DFT results

[r2SCAN] InGaZnO4 in a low-density amorphous state at 5.53 g/cm³, O atom (bonded to 3 In and 1 Ga; 3.03 Å from the defect) at interstitial H (charge -1; as a hydroxyl; nearest metals Zn at 2.3 Å, In at 2.5 Å, In at 2.6 Å, In at 3.0 Å and Ga at 3.5 Å) (remark: not checked against measurements; a learned potential made the glass; metals trap two of the electrons, and in HSE06 such forms are almost never as stable as charge +1; includes a lasting rearrangement of the glass; without the cell's charged background, about 0.2 eV higher per unit of positive charge; with the core hole its sign may differ): ΔEB(O 1s, initial state) with respect to the pristine-film O average = 0.04 eV, initial-state O 1s core-level binding energy shift relative to the same atom in the defect-free structure = -0.19 eV